| Crystal | System | Theory | Remark | d(Si–O) [Å] | d(Si–C) [Å] | d(Si–O_ads) [Å] |
|---|---|---|---|---|---|---|
| α-cristobalite SiO2(101) with 2.4 OSiMe3 and 2.4 OH per nm² | surface Si atom (bonded to O and 2 C, and to O of the adsorbate; 1.3 Å below the adsorbate-free surface's top heavy atom) beside reacted CO2 (turned into C2H3O2 (with CH3 from the slab, on Si)), coverage 0.61 per nm² | r2SCAN+rVV10 | one of several forms of this termination; other products may be lower | 1.64 | 1.85 | 1.71 |